Sc4Sb4Se3S (space group I4mm) | r2SCAN-L (remark: doubtful: it includes the strain energy of another functional's geometry) | mixing enthalpy with respect to P4/nmm ScSbS and P4/nmm ScSbSe 5.292 meV atom⁻¹
Sc4Sb4SeS3 (space group I4mm) | r2SCAN (remark: doubtful: the cell and its end members may not have kept one structure) | mixing enthalpy with respect to P4/nmm ScSbS and P4/nmm ScSbSe 5.266 meV atom⁻¹